Simulation summary

| Compound | Space group | System | Method | Distance from the Bi atom to its nearest neighbour, N (charge -1) [Å] | Displacement of the Bi atom from the lattice site (charge -1) [Å] | Distance from the Bi atom to its nearest neighbour, N (charge -2) [Å] | Displacement of the Bi atom from the lattice site (charge -2) [Å] |
|---|---|---|---|---|---|---|---|
| InAl7N8 | #8 | Bi incorporated on the Al sublattice, ordered compound, not a random alloy, Wyckoff site 2a, 4 × N at d_avg = 1.91 Å | DD-RSH-CAM | 2.26 | 0.16 | 2.32 | 0.29 |